* clean (110) facet of W, bis(ethylbenzene)molybdenum adsorbed on a full inhibitor layer of ethanol (bound by EtOH → C2H5O* + ½ H2; 6.7 per nm²), less one molecule per cell,, lateral cell area 1.48 nm², under 10 Pa of gas: transition-state theory on rev-vdW-DF2//r2SCAN+rVV10 (remark: not checked against measurements; a better pose may have been missed; the reference layer relaxed to a lower form; with estimated vibrations) log10 θ_eq of the intact molecule at 250 °C, neglecting reactions -11.4